First-principles data

freestanding (001)-oriented HfO2 thin film 7 cation layers thick, cut from the ferroelectric orthorhombic Pca2_1 phase, polar axis ∥ c, adsorbate-free, P+ and P− faces refer to the as-cut slab | r2SCAN+rVV10 (remark: not checked against measurements; the film left that phase as it relaxed, and what it became depends on the search) | slab energy in excess of the bulk crystal divided by the total area of both surfaces 2.008 J/m^2 | energy with respect to the bulk monoclinic (P21/c) phase 513.8 meV per cation | vacuum level difference between the polar faces (positive minus negative) -0.06 eV
freestanding (001)-oriented Hf0.5Zr0.5O2 thin film 7 cation layers thick, cut from the ferroelectric orthorhombic Pca2_1 phase, bulk polarization along c, layer-by-layer Hf/Zr ordering, no adsorbates, face labels follow the as-cut polarization | HSE06 on r2SCAN+rVV10 geometries (remark: not checked against measurements; the film left that phase as it relaxed, and what it became depends on the search) | slab energy in excess of the bulk crystal divided by the total area of both surfaces 1.452 J/m^2 | energy with respect to the bulk monoclinic (P21/c) phase 409.5 meV per cation | vacuum level difference between the polar faces (positive minus negative) 0.11 eV
freestanding (111)-oriented ZrO2 thin film 5 cation layers thick, cut from the ferroelectric orthorhombic Pca2_1 phase, unpassivated film, lattice optimized in the film plane, pre-relaxation areas, c is the polar axis | PBEsol on r2SCAN+rVV10 geometries (remark: not checked against measurements; includes the effect of the field from its faces' net charge) | slab energy in excess of the bulk crystal divided by the total area of both surfaces 1.248 J/m^2 | energy with respect to the bulk monoclinic (P21/c) phase 408.8 meV per cation